{"compound": "barium zinc palladium fluoride (BaZn6Pd7F42)", "space_group": "R-3, rhombohedral", "method": "r2SCAN0", "net moment [μB per atom]": 0.00}
{"compound": "Cu2In2TeS3", "space_group": "C2, monoclinic", "method": "r2SCAN", "net moment [μB per atom]": 0.00}
{"compound": "PtPbBi", "space_group": "P-62m", "method": "r2SCAN", "net moment [μB per atom]": 0.00}
{"compound": "rock-salt CdS", "space_group": "Fm-3m", "method": "HSEsol", "net moment [μB per atom]": 0.00}